Q: What does r2SCAN+rVV10 give for CrBaF<sub>6</sub> (No. 166) (at p = 12 GPa) (remark: doubtful: the run may have ended in a false, metastable or unconverged electronic or spin state)?
A: The computed band gap is 0.0 eV.

Task: estimate the GAM result for arsenic triselenide (No. 164) (biaxially strained by +1.6% in the (0001) plane).
Answer: computed band gap 0.5 eV
When unstrained As2Se3 (amorphous) is measured, the optical gap is 1.76 eV (298 K, Tauc gap).

Task: estimate the r2SCAN meta-GGA result for TiSTe (No. 187) (at p = 1.5 GPa).
Answer: computed band gap 0.0 eV

Q: What does SCAN0 give for rock-salt NaCl (Fm-3m)?
A: The computed band gap is 7.7 eV.
In experiments on NaCl (Fm-3m), the band gap is 8.81 eV.

Q: What does HSE06 hybrid DFT give for Al<sub>4</sub>Au<sub>5</sub>Hf (No. 123)?
A: The computed band gap is 0.0 eV.

Task: estimate the HSE06 hybrid DFT result for AlInSbBi (No. 25) (biaxially strained by -1.6% in the (010) plane).
Answer: computed band gap 0.2 eV

Task: estimate the HSE06 hybrid DFT result for SnB2TiO6 (R-3) (-1.6% biaxial strain in the (11-20) plane).
Answer: computed band gap 3.0 eV

Task: estimate the B1WC result for BiSbSTeSe (No. 8) (ε<sub>biax</sub> = +2% in the (100) plane, all other strains zero).
Answer: computed band gap 0.8 eV

Q: What does DFT (PBEsol) give for copper germanium telluride (No. 44) (-2.25% [001] uniaxial strain)?
A: The computed band gap is 0.0 eV.

Task: estimate the DFT (PBEsol) result for Ga<sub>2</sub>Al<sub>3</sub>PAs<sub>4</sub> (No. 44) (at p = 0.5 GPa).
Answer: computed band gap 1.3 eV

Task: estimate the HISS result for Zn<sub>4</sub>AgLiAu<sub>6</sub> (No. 139).
Answer: computed band gap 0.0 eV

Task: estimate the HSE06 hybrid DFT result for Mg6GaAl (P4/mmm).
Answer: computed band gap 0.0 eV